an isolated Co adatom on Mo(110) with 25% Mn in the top layer was studied in PBEsol (remark: the added element's arrangement is assumed), where its nearest-neighbor Mo distance at the saddle point of the minimum-barrier hop equals 2.26 Å, its transition-state height above the clean surface's topmost atom, for the lowest-barrier hop equals 1.73 Å, its Bader charge at the transition state for the most favourable hop equals -0.31 e and its abs(ms) of the adatom from Hirshfeld partitioning, saddle point of the lowest-barrier hop equals 1.05 Bohr magnetons.